{"formula": "F-43m AlSb host with silicon incorporated at 3.12% of the aluminum lattice positions (5.4×10²⁰ cm⁻³)", "case": "periodic array of neutral dopants, at the undoped r2SCAN+rVV10 lattice, no spin-orbit coupling", "xc": "TASK on r²SCAN geometries", "remark": "not checked against measurements", "shift of the valence band maximum on doping, referenced to the host atomic cores [eV]": -0.018, "Bloch character retained by the valence band edge [%]": 100, "Si character of the VBM [%]": 0.4, "Ev(minority spin) − Ev(majority spin) [eV]": 0.011}